{"formula": "MnCo3", "sg": "P4/mmm", "xc": "DFT-r2SCAN", "formation energy from the elements [eV/atom]": -0.12}
{"formula": "Sr5GeAs2", "sg": "No. 15", "xc": "DFT-r2SCAN", "formation energy from the elements [eV/atom]": -1.08}